{"formula": "AgVF6", "sg": "C2/m", "case": "(100) surface, 11.8 Å film", "xc": "HSEsol+SOC", "VBM depth below vacuum [eV]": 8.54}
{"formula": "Ba3In2Ge4", "sg": "C2/m", "case": "(110) surface, 8.4 Å film", "xc": "r2SCAN+SOC", "surface energy [J/m2]": 0.61}
{"formula": "PtBiSb", "sg": "P213", "case": "(001) surface, 13.2 Å film", "xc": "r2SCAN", "average nearest-neighbour interatomic distance [Å]": 2.677, "slab thickness d between the centres of the outermost atoms [Å]": 11.49, "shortest nearest-neighbor distance [Å]": 2.617}
{"formula": "Sc3CoCu2", "sg": "Cmmm, no. 65", "xc": "HSE12", "DOS within ~0.4 eV of EF [states/eV per atom]": 0.489, "spin polarisation in the vicinity of the Fermi level [%]": -1.99, "maximum spin magnetic moment on a single atom [μ_B]": 1.599}
{"formula": "SnPbGe5Se5Te2", "sg": "Imm2, no. 44", "xc": "HSE06", "theoretical E_gap [eV]": 0.42}
{"formula": "Nb6WAl", "sg": "Pm-3", "xc": "vdW-DF-cx", "DOS within ~0.4 eV of EF [states/eV per atom]": 0.845}
{"formula": "LaRh2PtB", "sg": "P4/mmm, no. 123", "xc": "r2SCAN+SOC", "DOS within ~0.4 eV of EF [states/eV per atom]": 0.227}
{"formula": "In4SbSe3", "sg": "I4/mmm", "case": "(100) surface, 11.8 Å film", "xc": "r2SCAN-L", "remark": "doubtful: it includes the strain energy of another functional's geometry", "surface energy [J/m2]": 0.24}
{"formula": "enargite-type Cu3SbS4", "case": "substitutional gold on the antimony site, 1 in 4", "xc": "r2SCAN+SOC", "DOS within ~0.4 eV of EF [states/eV per atom]": 0.386}
{"formula": "CaNbSi2O7", "sg": "C2, no. 5", "xc": "r2SCAN+SOC", "DOS within ~0.4 eV of EF [states/eV per atom]": 0.466}
{"formula": "FePt2Au", "sg": "R-3m", "case": "(11-20) surface, 5.5 Å film", "xc": "PBEsol", "E_vac − EF [eV]": 5.07}
{"formula": "Ba2GaSn6", "sg": "Fm-3m, no. 225", "xc": "optB88-vdW", "remark": "doubtful", "DOS within ~0.2 eV of EF [states/eV per atom]": 0.403}
{"formula": "CuAgBiF8", "sg": "Cm, no. 8", "xc": "SCAN+rVV10", "remark": "doubtful: it includes the strain energy of another functional's geometry", "excess enthalpy over a mechanical mixture of C2/m Ag2BiF8 and C2/m Cu2BiF8 [meV per atom]": 14.87}
{"formula": "Ga2GeBi", "sg": "I-42d, no. 122", "xc": "PBEsol", "bulk elastic modulus [GPa]": 49}
{"formula": "Ca5Hg3", "sg": "Fmmm", "case": "Ga substituting for Hg (9-fold site), 1 in 12", "xc": "PBEsol", "DOS within ~0.4 eV of EF [states/eV per atom]": 0.904}
{"formula": "Pt2Al3", "sg": "P-3m1, no. 164", "case": "substitutional iridium on the aluminum site (11-fold site), 1 in 27", "xc": "HSE06", "DOS within ~0.4 eV of EF [states/eV per atom]": 0.206}